Computed values

* Mo2S2TeSe (P3m1), uniaxial [11-20] strain of +0.5%: DFT-LDA calculated smallest direct gap 0.927 eV
* AlBN2 (R3m): HSE06 hybrid DFT calculated smallest direct gap 5.369 eV
* cadmium zinc sulfide Cd5ZnS6 (R3), -1% (0001) biaxial strain: PBE+D3(BJ) calculated smallest direct gap 1.286 eV
* RbGeI3 (Pm-3m), at 2 GPa: DFT-LDA calculated smallest direct gap 0.180 eV
* cadmium zinc telluride Cd2ZnTe3 (Imm2): r2SCAN meta-GGA calculated smallest direct gap 1.380 eV
* Sn3STe2 (P-3m1): PBE0 (remark: doubtful: the step to a band edge, which was taken from another method's bands, may not hold here) calculated smallest direct gap 0.356 eV
* zinc tin oxide ZnSnO2 (P4mm): rev-vdW-DF2 calculated smallest direct gap 1.818 eV
* titanium tungsten oxide TiWO5 (Pm): GLLB-SC calculated smallest direct gap 3.010 eV